[r²SCAN+SOC] ZrPtSi2 [Cmcm], (001) face, 9.8 Å film: density of states N(E) averaged over approximately E_F ± 0.2 eV = 0.408 states/eV per atom
[r²SCAN+rVV10] ZrNiCuSi2 [I-4m2], (100) face, 3.7 Å film: density of states N(E) averaged over approximately E_F ± 0.2 eV = 0.478 states/eV per atom
[v2-sregTM] Sc2RuIn [P4/mmm]: density of states N(E) averaged over approximately E_F ± 0.2 eV = 0.345 states/eV per atom
[r²SCAN+D3(BJ)] Pt2Se3Te [P21/m], sheet, 2 layers: density of states N(E) averaged over approximately E_F ± 0.2 eV = 0.213 states/eV per atom
[HSE06] Zr2TiAu [P4/mmm]: density of states N(E) averaged over approximately E_F ± 0.2 eV = 0.614 states/eV per atom, mean Fermi speed = 3.043 10⁵ m/s
[LDA] LaBi2Sb2 [Cmcm]: density of states N(E) averaged over approximately E_F ± 0.2 eV = 0.504 states/eV per atom
[HSE06] FeAs4 [C2/m], (001) face, 4.6 Å film: density of states N(E) averaged over approximately E_F ± 0.2 eV = 0.183 states/eV per atom, electron spin polarization in an energy window around E_F = 62.02 %, maximum spin magnetic moment on a single atom = 2.277 μB
[HSE06] YPd2Ga [Pnma], (100) face, 7.3 Å film (remark: doubtful): density of states N(E) averaged over approximately E_F ± 0.2 eV = 0.521 states/eV per atom
[PBEsol] HgSn3SbAs [P2_1/m], (010) face, 4.1 Å film (remark: doubtful): density of states N(E) averaged over approximately E_F ± 0.2 eV = 0.296 states/eV per atom
[PBEsol] L12 Fe3Ge, (111) face, 6.2 Å film (remark: doubtful): density of states N(E) averaged over approximately E_F ± 0.2 eV = 0.827 states/eV per atom, electron spin polarization in an energy window around E_F = -19.51 %
[LDA] Ba2Pt2In [C2/c]: density of states N(E) averaged over approximately E_F ± 0.2 eV = 0.435 states/eV per atom
[r2SCAN] Ti2NbSn [Cmcm], (001) face, 7.1 Å film: density of states N(E) averaged over approximately E_F ± 0.2 eV = 1.171 states/eV per atom